DFT results

4H-silicon carbide, Ti_Si center, 4H polytype, quasi-cubic (k) Si site, neutral, 1e20 defects/cm³, averaged over directions; HSE06 (partly with r2SCAN force constants) + T-matrix and Boltzmann transport (remark: the same calculation in r2SCAN missed its lab check; from a small supercell, whose images affect the defect strongly); κL at 200 K 440 W m-1 K-1; κL at 400 K 180 W m-1 K-1; κL at 600 K 119 W m-1 K-1
C (carbon) (Fd3̄m, no. 227), Hᵢ center, charge -1, no free-carrier scattering, 1e20 defects/cm³; HSE06 (partly with r2SCAN force constants) + T-matrix and Boltzmann transport (remark: the same calculation in r2SCAN missed its lab check on dopants that give free carriers; from a small supercell, whose images affect the defect strongly); κL at 200 K 2390 W m-1 K-1; κL at 400 K 889 W m-1 K-1; κL at 600 K 663 W m-1 K-1
wurtzite aluminum nitride, In_Al center, neutral, 1e20 defects/cm³, averaged over directions; r2SCAN + T-matrix and Boltzmann transport (remark: this method missed its lab check); κL at 200 K 190 W m-1 K-1; κL at 400 K 111 W m-1 K-1; κL at 600 K 79.1 W m-1 K-1
ZnInGaO₄ (indium gallium zinc oxide) (R3m, no. 160), Pt_In center, ordered model, charge +1, no free-carrier scattering, 1e20 defects/cm³, averaged over directions; PBEsol (partly with r2SCAN force constants) + T-matrix and Boltzmann transport (remark: the same calculation in r2SCAN missed its lab check on dopants that give free carriers; the defect's scattering is probably a little low; the real, disordered material conducts heat much less well); κL at 200 K 35.2 W m-1 K-1; κL at 400 K 15.1 W m-1 K-1; κL at 600 K 9.57 W m-1 K-1